Computed values

compound, symmetry, method, remark, result, experiment
monoclinic ZnV2O4, Cm, DFT-r2SCAN, -, Curie Weiss temperature -71 K, "ZnV2O4 (spinel, Fd-3m): Curie-Weiss temperature -600 K"
orthorhombic HfMnSb, Pnma, DFT-r2SCAN, -, Curie Weiss temperature -100 K, -
tetragonal Ti2Zn3, I4/mmm, DFT-r2SCAN, -, Curie Weiss temperature 260 K, -
hexagonal V4GeSiN2, P-6m2, DFT-r2SCAN, -, Curie Weiss temperature -451 K, -
monoclinic Fe3O4F2, C2/m, DFT-r2SCAN, -, Curie Weiss temperature -860 K, -
rhombohedral Ba4RhO6, R-3c, DFT-r2SCAN, -, Curie Weiss temperature 4.1 K, -
tetragonal TiAu, P4/mmm, DFT-r2SCAN, -, Curie Weiss temperature 260 K; fastest magnon speed 14 km/s; slowest magnon speed 11 km/s, -
rhombohedral La2Sc2Mg15, R-3m, DFT-r2SCAN, -, Curie Weiss temperature 189 K, -
tetragonal Fe3AuAl4, P4/mmm, DFT-r2SCAN, -, Curie Weiss temperature -261 K, -
monoclinic Ag2IrO4, C2/m, DFT-r2SCAN, -, Curie Weiss temperature 59 K, -
hexagonal HfVInC, P63mc, DFT-r2SCAN, -, Curie Weiss temperature 110 K, -
monoclinic V2RuIr, P21/m, DFT-r2SCAN, -, Curie Weiss temperature 53 K, -
cubic Mn2CrSi, Fm-3m, DFT-r2SCAN, -, Curie Weiss temperature -1620 K, -
orthorhombic EuMgPd, Pnma, r²SCAN+U, -, Curie Weiss temperature 7.8 K, -
orthorhombic MgZnRhO4, Imma, DFT-r2SCAN, -, Curie Weiss temperature 0.052 K, -
monoclinic Sr2Co2Ge2N, C2/m, DFT-r2SCAN, "The state that began with all its spins parallel has moments of quite other sizes, and lies 11 meV per spin above this order in r2SCAN, which is far less than in the model. So its spins don't follow the model, and none of these values can be relied on", Curie Weiss temperature 53 K, -
orthorhombic MgTi4, Immm, DFT-r2SCAN, -, Curie Weiss temperature 52 K, -
monoclinic RbEuAsS3, P21/c, r²SCAN+U, -, Curie Weiss temperature 1.7 K, -
Mn3TiO6, P1, DFT-r2SCAN, -, Curie Weiss temperature 20 K, -
orthorhombic Hf2Ti3In3, Immm, DFT-r2SCAN, -, Curie Weiss temperature 7.9 K, -
hexagonal Nb2CoAl3, P63/mmc, DFT-r2SCAN, "With all its spins parallel, the crystal lies 2.4 meV per spin above this order in r2SCAN, which is far more than in the model. So its spins don't follow the model, and none of these values can be relied on", Curie Weiss temperature 272 K, -
monoclinic VMo2S4, C2/m, DFT-r2SCAN, -, Curie Weiss temperature -409 K, -
monoclinic vanadium diantimonide (VSb2), C2/m, DFT-r2SCAN, "The state that began with all its spins parallel has lost its moments, and lies 5.8 meV per spin above this order in r2SCAN, which is far less than parallel spins do in the model. So its spins don't follow the model, and none of these values can be relied on", Curie Weiss temperature -310 K, -
hexagonal Eu2PdSi3, P6/mmm, r²SCAN+U, -, Curie Weiss temperature -41 K, -